At the r2SCAN level, SnSi$_2$Ge$_3$ in P3m1, no. 156 (-1% axial strain in the [0001] direction) shows a strain-induced change in total energy of 1.132 meV/atom and an axial stress under uniaxial loading (tensile positive) of -1.535 GPa.
According to SevenNet-0 (machine-learned potential), Sc8P3I3 in C2/m (-1.5% uniaxial strain along [001]) has a strain-induced change in total energy of 0.968 meV/atom and an axial stress under uniaxial loading (tensile positive) of -0.863 GPa.
At the rev-vdW-DF2 level, Ge$_8$SSe$_7$ in Pm, no. 6 (+1.2% axial strain in the [010] direction) shows a strain-induced change in total energy of 0.504 meV/atom and an axial stress under uniaxial loading (tensile positive) of 0.578 GPa.
According to PET-OMAD-S (machine-learned potential), Pt$_3$PdGeSi$_3$ in Pm, no. 6 ((010) plane strained biaxially by +1.5%) has a strain-induced change in total energy of 3.258 meV/atom and a mean in-plane stress (negative in compression) of 2.297 GPa.
At the PBEsol level, In$_4$P$_3$As in R3m, no. 160 ((0001) plane strained biaxially by -1%) shows a strain-induced change in total energy of 2.231 meV/atom and a mean in-plane stress (negative in compression) of -1.369 GPa.
According to PET-OMat-S (machine-learned potential), Pb3HfNb2O9 in Cmmm (+1% biaxial strain in the (001) plane) has a strain-induced change in total energy of 2.894 meV/atom and a mean in-plane stress (negative in compression) of 3.215 GPa.
At the vdW-DF level, Ti$_2$N$_2$O in Cmc2$_1$, no. 36 (ε = -4.5% along [100], all other strain components zero) shows a strain-induced change in total energy of 13.68 meV/atom and an axial stress under uniaxial loading (tensile positive) of -5.398 GPa.
At the PBE level, tetragonal SrTiO3 in I4/mcm (-2% biaxial strain in the (001) plane) shows a strain-induced change in total energy of 10.01 meV/atom and a mean in-plane stress (negative in compression) of -6.421 GPa.
At the PBEsol level, Ge$_3$Si$_3$N$_8$ in P$\bar{6}$, no. 174 (-1.5% axial strain in the [1$\bar{1}$00] direction) shows a strain-induced change in total energy of 2.146 meV/atom and an axial stress under uniaxial loading (tensile positive) of -3.630 GPa.
At the rigid-ion Morse (force field) level, SnGeSi$_2$O$_8$ in Cmm2, no. 35 (+2.4% axial strain in the [100] direction) shows a strain-induced change in total energy of 6.085 meV/atom and an axial stress under uniaxial loading (tensile positive) of 8.338 GPa.
According to PBEsol, TiPO4 in Cmcm (+0.5% biaxial strain in the (010) plane) has a strain-induced change in total energy of 0.327 meV/atom and a mean in-plane stress (negative in compression) of 1.284 GPa.
According to LDA, hexagonal gallium nitride ((0001) plane strained biaxially by +3%) has a strain-induced change in total energy of 26.35 meV/atom and a mean in-plane stress (negative in compression) of 11.93 GPa.